formula; space group; functional; second-order elastic constant C44 [GPa]; Poisson's ratio (Voigt–Reuss–Hill average); longitudinal acoustic velocity (polycrystalline average) [km/s]; polycrystalline shear wave velocity [km/s]; Debye temperature from elastic constants [K]
rhombohedral Zr₂VWMn₄; R-3m; PET-OMat-S (machine-learned potential); 93.98; 0.332; 5.303; 2.662; 366.3